First-principles data

Formula; Space group; Functional; Result; experiment
YAuSb; P63/mmc; r2SCAN meta-GGA; volume 24.6 Å³ per atom; -
germanium dioxide; Imma, #74; HSE06 hybrid DFT; energy of formation -1.57 eV per atom; GeO2 (amorphous): formation enthalpy -128.3 kcal/mol, or -1.855 eV/atom (298 K, glass)
LaGdO3; P3m1; r2SCAN meta-GGA; volume 15.3 Å³ per atom; -
barium iodide; Pnma, #62; DFT (PBE); "density 3.64 g/cm³; energy above competing phases 32 meV/atom; cohesive energy 3.30 eV/atom"; BaI2 (orthorhombic, Pnma): density 5.236 g/cm³
NaIrPtB₂; Fdd2, #43; DFT (PBE); "density 9.81 g/cm³; energy above competing phases -63 meV/atom; cohesive energy 5.65 eV/atom; states at Fermi level 0.07 per eV per atom"; -
Li₃CaMg₂Bi₃; Imm2, #44; HSE06 hybrid DFT; net moment 0.00 μB per atom; -
scandium oxide; Fddd, #70; DFT (PBE); energy of formation -3.39 eV per atom; Sc2O3 (Ia-3): formation enthalpy -1910.6 kJ/mol
Rb₂Pb(SeO₄)₂; R-3m, #166; r2SCAN meta-GGA; volume 16.3 Å³ per atom; -
LiLaS2; P212121; r2SCAN meta-GGA; net moment 0.00 μB per atom; -
KAg2BS3; P-1; r²SCAN+rVV10; calculated least direct gap 2.28 eV; -
Zn₅Te₄S; I-4m2, #119; DFT (PBEsol); density 5.55 g/cm³; -
magnesium manganese silicate; Pnma, #62; r²SCAN+U; "density 3.68 g/cm³; energy above competing phases -5 meV/atom"; -
Li₂AlCrO₄; Pc, #7; r²SCAN+U; calculated least direct gap 3.62 eV; -
Mn4NbS8; Cm; r2SCAN meta-GGA; net moment 0.00 μB per atom; -
Cs2CoO3; C2/m; r2SCAN meta-GGA; energy of formation -1.45 eV per atom; -
NbAlB; Cmcm; r2SCAN meta-GGA; energy of formation -0.58 eV per atom; -
BiInSe₃; Pnma, #62; r²SCAN+rVV10; net moment 0.00 μB per atom; -
NpGa6; P4bm; r2SCAN meta-GGA; volume 19.4 Å³ per atom; -
RbYO₂; R-3m, #166; DD-r²SCANH with spin-orbit coupling; excess of the least direct gap over the band gap by DD-r2SCANH 0.19 eV; -
KAgH2; I4/mcm; r2SCAN meta-GGA; energy of formation -0.12 eV per atom; -
sodium gallium hydride; I-4, #82; HSE06 hybrid DFT; calculated band gap 5.94 eV; -
K₂NaLaP₂; Ibam, #72; r2SCAN meta-GGA; "density 2.56 g/cm³; energy above competing phases 63 meV/atom; cohesive energy 3.07 eV/atom"; -
Ni2Pt3O8; R-3m; r2SCAN meta-GGA; "largest atomic moment 1.64 μB; magnetisation 0.00 T; lead of parallel spins over the best other order -109 meV per magnetic atom"; -
YRhPtSi; Cmcm, #63; r2SCAN meta-GGA; volume 18.0 Å³ per atom; -